crystal & space group & system & method & result \\
\hline
Zn2PdY3 & P4/mmm, No. 123 & uniaxially strained by +1.2% along [001] & DFT-LDA & DOS near EF (about ±0.2 eV) 0.719 states/eV per atom \\
GaCuPtSc & F-43m, No. 216 & - & HSE12s & DOS near EF (about ±0.2 eV) 0.382 states/eV per atom; average band velocity magnitude at EF 6.994 10⁵ m/s \\